First-principles data

transition-state theory with Eckart tunneling on CCSD(T)//ωB97X-D3(BJ) predicts that the gas-phase abstraction pathway from TiBr4 + H to TiBr3 + HBr (remark: not checked against measurements; its basis overbinds saddles with such heavy atoms, so the barrier is probably too low) has a log10(k∞/cm³ molecule⁻¹ s⁻¹) at 100 °C of -12.4, a log10(k∞/cm³ molecule⁻¹ s⁻¹) at 200 °C of -11.8, a log10(k∞/cm³ molecule⁻¹ s⁻¹) at 300 °C of -11.4 and a log10(k∞/cm³ molecule⁻¹ s⁻¹) at 400 °C of -11.1.
r²SCAN molecular dynamics gives the recoil ejection of Cu from the surface of clean Cu(111) + 1.5 F/nm² (kick along the outward normal to the Cu atom, which has 9 Cu-Cu and 1 Cu-F bonds to the surface and lies 1.40 Å below the highest atom, 0.66 nm² cell at 0 K, one trajectory after a recoil of 5.706 eV) (remark: may be off, as the trajectory didn't conserve energy well) a highest force resisting the escape of Cu from the surface of 1.92 eV/Å, an outward z-displacement of Cu at max. force of 0.75 angstrom, an off-normal flight angle at the point of Cu escape of 29 °, a lateral kinetic energy of the Cu atom as it clears the surface of 0.19 eV, a lattice kinetic energy as the departing Cu atom clears the slab of 0.64 eV and a Δr_max of the slab atoms as the ejected Cu comes clear of 0.54 angstrom.